Within rev-vdW-DF2, the band of the umbrella of CH3 bonded to C (one mode per cell) at the reacting site after the step O-H* + Hf(MeCp)2Me(OMe) → O-Hf(MeCp)Me(OMe)* + MeCpH on α-cristobalite SiO2(101) with 4.9 single silanols per nm² (1.6 nm² cell) (remark: such values missed their lab check in r2SCAN+rVV10; the product may have lower forms) is found to have a harmonic frequency of 1364 cm^-1.